First-principles data

aqueous cleavage of the Si-Si bond of Si(AsH2)(SiH3)(OH)-SiH3 (a cluster model of silicon with arsenic) by water, pure water, 3 explicit water molecules added, direct reaction, no adduct formed | ωB97M-V/C-PCM//B3LYP-D4 (remark: this method missed its lab check; in ωB97M-V/SMD it lies below a neighboring minimum, so is no barrier from that side) | relative Gibbs energy of TS2 (3 H transfers, 25 °C, separated reactants = 0): 101.4 kJ/mol
amorphous mixed oxide of indium, gallium and zinc in the atomic proportions 1:3:6, O atom (bonded to 2 Ga and 1 Zn at 1.81 to 1.99 Å), quenched sample no. 4, free of defects | r2SCAN meta-GGA (remark: such values missed their lab check; a learned potential made the glass) | C_Q(¹⁷O): 5.15 MHz | electric-field-gradient (EFG) asymmetry η: 0.58
aqueous cleavage of the Si-O bond of SiF3-OB(OH)3⁻ (a cluster model of borosilicate glass) by F⁻, extra explicit waters: 3, etchant: 1 M, mechanism: associative | PBE0-D3(BJ)/SMD//B3LYP-D4 (remark: this method missed its lab check; continuum solvation is poor at so high a charge) | Int3 adduct free energy vs. free reactants (25 °C): 7.7 kJ/mol | ΔG(TS4) vs. separated reactants (Si–O cleavage, 25 °C): 32.7 kJ/mol | relative free energy of the product complex (PC) at 25 °C, with the sum of the isolated reactants set to zero: 1.5 kJ/mol
(0001)-oriented wurtzite-type GaN between Ti-terminated TiB2(0001) electrodes at zero bias, single-domain ferroelectric 8 cation planes thick, misfit taken up by straining AlB2-type TiB2, abrupt interfaces, P directed from plane 1 toward the opposite interface | r2SCAN+rVV10 (remark: not checked against measurements; the electrode is strained by up to 5.2%) | g(E_F) for cation layer 7: 0.0030 per eV per cation | g(E_F) for cation layer 8: 0.0050 per eV per cation
polar orthorhombic (Pca21) ZrO2 with V on 12.5% of the cation sites and N on 6.25% of the anion sites, stress-free, one quasi-random Zr28V4O60N4 cell, single domain, axis 1 the long one and 3 along the polarization as counted from fluorite | HSE06 hybrid DFT (remark: not checked against measurements; the polar phase is strongly distorted; a more distorted form of the stress-free polar phase is lower) | elastic tensor component C11: 243 GPa | elastic tensor component C22: 371 GPa | elastic tensor component C33: 352 GPa | elastic tensor component C23: 134 GPa | elastic tensor component C13: 67 GPa | elastic tensor component C12: 114 GPa
the gas-phase reaction HfCpCl3 + Si(OCH3)(OSiH3)3 → Hf(OSi(OSiH3)3)Cl3 + cyclo[CH(CH3)CHCHCHCH], second reactant: a molecular model of a methoxy group; surface modeled: silica | PW6B95-D3(BJ)//ωB97X-D3(BJ) (remark: not checked against measurements; another of the model's groups binds in the highest saddle, which may lie too low) | activation enthalpy ΔH‡ at 298 K for the singlet pathway from isolated reactants: 217.6 kJ/mol
cubic Nb in Im-3m, cubic, substitutional Au | r2SCAN meta-GGA | ΔV_rel, 216-site supercell: -2.1 Å³ | d_min(defect–Nb): 2.90 Å | Bader charge of the Au defect atom: -1.65 e
Mg at the Σ7 STGB (boundary plane (21-30), tilt axis [0001]) in hcp Ru, with 1.64 solute atoms per square nanometre | r2SCAN meta-GGA (remark: this method missed its lab check) | E_seg at the most stable site (reference: most stable site in bulk Ru, negative = bound): -1.65 eV
gas-phase dissociative ionization e⁻ + MoO2(NMe2) → MoO(NMe2) + O⁺ + 2 e⁻ | PBE0-D3(BJ)//ωB97X-D3(BJ) (remark: not checked against measurements) | thermochemical onset at 0 K: 20.26 eV
hexagonal Hf in P63/mmc, hexagonal, Cu solute | RPBE on r2SCAN geometries (remark: the same calculation in r2SCAN missed its lab check on differences between solutes) | equilibrium E_a for diffusion via vacancies, from the ground-state site: 2.87 eV
amorphous Al2O3 surface carrying 7.2 × 10¹⁴ OH/cm², band of the bend of OH bonded to Al (the lower in wavenumber of 2 such; one mode per cell), cell area 1.1 nm² | r2SCAN+rVV10 (remark: one small patch, and a learned potential made the glass; less sure, as it couples to atoms that were held) | band composition (share of the assigned motion): 56 %
the gas-phase dissociative electron attachment e⁻ + SiCl3(NCO) → SiCl3 + NCO⁻ | CCSD(T)//ωB97X-D3(BJ) (remark: not checked against measurements) | thermochemical onset at 0 K: 1.55 eV